RePt5 in Cmmm by SOGGA → near-Fermi-level density of states (DOS, window half-width ≈ 0.2 eV) 1.043 states/eV per atom
Cd₅La in P6/mmm by DFT-LDA → near-Fermi-level density of states (DOS, window half-width ≈ 0.2 eV) 0.417 states/eV per atom